Within PBE0-D3(BJ)/SMD//B3LYP-D4 with no outer waters, the aqueous conversion of [La(C2H4NO2)(H2O)8]²⁺ (tricapped trigonal prismatic, singlet, ligand bound by 1 carboxyl O) to [La(C2H4NO2)(H2O)7]²⁺ (dodecahedral, singlet, ligand bound by 1 carboxyl O) (balanced by liquid water; ligand, in any protonation state: glycinate) (remark: not checked against measurements) is found to have a standard ΔG at 25 °C of -11.1 kJ mol⁻¹.

Within r2SCAN-D4/SMD//B3LYP-D4 with no outer waters, the aqueous conversion of [Sc(H3SiO4)(H2O)5]²⁺ (octahedral, singlet, ligand bound by 1 O, protonated at O ×3) to [Sc(H3SiO4)(H2O)6]²⁺ (capped trigonal prismatic, singlet, ligand bound by 1 O, protonated at O ×3) (balanced by liquid water; ligand, in any protonation state: silicate) (remark: not checked against measurements) is found to have a standard ΔG at 25 °C of 7.2 kJ mol⁻¹.